When ordered In0.2Ga0.4Al0.4Sb (space group Imm2) (-2% (100) biaxial strain) is calculated with MACE-MPA-0 (machine-learned potential), the cell volume per atom is 30.2 A^3/atom.

We ran GFN1-xTB (tight binding) on ordered AlP0.5As0.5 (space group Ima2) and found that its cell volume per atom is 21.4 A^3/atom.

When Ge3Ni3PtSi (space group Pm) (-0.8% (001) biaxial strain) is calculated with PET-OMat-S (machine-learned potential), the cell volume per atom is 14.0 A^3/atom.

When Al2NiRh (space group P4/mmm) is calculated with PET-OMat-S (machine-learned potential), the cell volume per atom is 12.9 A^3/atom.